- monoclinic bismuth tin sulfide Bi4SnS4 (space group C2/m, No. 12): PET-OMat-S (machine-learned potential) shear modulus (Hill average) 11.51 GPa, Young's modulus (Hill average) 30.37 GPa, Poisson's ratio (Hill average) 0.319, longitudinal speed of sound in a polycrystal 2.595 km/s, transverse speed of sound in a polycrystal 1.338 km/s, elastic Debye temperature 141.9 K
- SbIn3Te6 (space group P21/m): DFT (r2SCAN) mean distance from the Te site to its first shell of neighbours 3.016 Å
- tetragonal chromium aluminum silicide Cr6AlSi (space group P4/mmm, No. 123): PET-OMat-S (machine-learned potential) volume 12.5 Å³/atom
- monoclinic lead cadmium tin selenide PbCdSn2Se4 (space group P2/m, No. 10): PET-OMAD-S (machine-learned potential) lowest optical phonon at the zone centre (negative if imaginary) 33.39 cm⁻¹
- trigonal intermetallic La2Co2ZnCd (space group P-3m1, No. 164), in the unit cell of La2Pd2ZnCd: hybrid DFT (HSE06) density of states within about 0.4 eV of the Fermi level 0.665 states/eV per atom, spin polarisation near the Fermi level -11.60 %, largest spin moment on one atom 2.077 μB
- triclinic C4H5N3Se (space group P-1, No. 2), at 4.5 GPa: HSE06+D3 calculated smallest direct gap 4.223 eV
- cubic intermetallic LiNbRuPb (space group F-43m, No. 216): GAM bulk modulus 128 GPa
- LuNiSi (space group I41md): DFT (r2SCAN) (remark: without LO-TO splitting) highest zone-center phonon 404 cm-1
- cubic intermetallic HfCu4Zn (space group F-43m, No. 216): OFR2 formation energy -0.17 eV/atom
- Ag2CdSiSe2Te2 (space group Pc): DFT (r2SCAN) electron effective mass 0.10 m_e
- LuVO3 perovskite, at 5 GPa: DFT (r2SCAN) longest distance from Lu to its first shell of neighbours 2.621 Å, change in volume -2.316 %
- monoclinic intermetallic Co3CuAl4 (space group P2/m, No. 10), +3.6% axial strain in the [001] direction: PET-OMat-S (machine-learned potential) energy relative to the unstrained cell 9.849 meV/atom, uniaxial stress, positive in tension 7.040 GPa